Computed values

1. O at the (11-21)[1-100] symmetric tilt grain boundary in hcp Ru, interstitial, 1.19 solute atoms per nm²: LAK + Landauer transport (remark: the same calculation in r2SCAN missed its lab check on pure metals' clean boundaries; may not be converged) additional specific resistance due to the solute 0.111 fΩ m², area-normalized resistance 0.510 fΩ m², ⟨R⟩, average electron reflection probability 44.4 %, Landauer conductance per unit area 0.8714 ×10¹⁵ S/m²
2. fcc Cu Σ11 (113)[1-10] symmetric tilt GB with S at the boundary, substituting for Cu, 4.72 solute atoms per nm²: PBEsol + Landauer transport (remark: the same calculation in r2SCAN missed its lab check on pure metals' clean boundaries; may not be converged) additional specific resistance due to the solute 0.624 fΩ m², area-normalized resistance 0.689 fΩ m², ⟨R⟩, average electron reflection probability 43.9 %, Landauer conductance per unit area 0.6377 ×10¹⁵ S/m²
3. O-doped Σ17(530)[001] symmetric tilt grain boundary in bcc Mo, interstitial, 1.15 solute atoms per nm²: r2SCAN + Landauer transport (remark: this method missed its lab check on pure metals' clean boundaries; may not be converged) additional specific resistance due to the solute 0.009 fΩ m², area-normalized resistance 0.869 fΩ m², ⟨R⟩, average electron reflection probability 51.0 %, Landauer conductance per unit area 0.5867 ×10¹⁵ S/m²